- Mn2Cu3Ga (01-12) (space group R-3m): r2SCAN work function φ 4.03 eV
- Cu2Mo2Te5 (space group R-3): r2SCAN+rVV10 density 6.63 g/cm³, signed distance to the hull of all other phases (positive above) 129 meV atom⁻¹, atomization energy per atom 3.74 eV/atom, total DOS at the Fermi energy 0.52 per eV per atom
- MnFeSn (111) (space group Pnma): r2SCAN specific surface energy 0.96 J/m²
- AlPO4 (space group P1): r2SCAN net magnetic moment μ 0.00 μB/atom